Simulation summary

According to WC, ZrWTe8 in P422 (remark: without LO-TO splitting) has a highest optical phonon frequency at Γ of 202 cm-1.
According to DFT (PBEsol), orthorhombic NbMo in Cmmm, orthorhombic (remark: without LO-TO splitting) has a highest optical phonon frequency at Γ of 253 cm-1.
At the DFT (PBEsol) level, CuAu-ordered GaAlAs2 in P-4m2 (+1% biaxial strain in the (001) plane) (remark: without LO-TO splitting) shows a highest optical phonon frequency at Γ of 361 cm-1.
According to GFN1-xTB (tight binding), tetragonal InGa2As3 in I-4m2, tetragonal (-1.2% biaxial strain in the (001) plane) (remark: without LO-TO splitting) has a highest optical phonon frequency at Γ of 242 cm-1.